With SevenNet-l3i5 (machine-learned potential), we obtain for ordered InGa0.5Al0.5Se3 (space group P-6m2, No. 187) a Voigt–Reuss–Hill shear modulus of 15.41 GPa, a Hill-averaged Young's modulus of 42.05 GPa, an elastic modulus C11 of 77.43 GPa, an elastic modulus C12 of 60.09 GPa, an elastic modulus C13 of 33.68 GPa and an elastic modulus C33 of 66.43 GPa.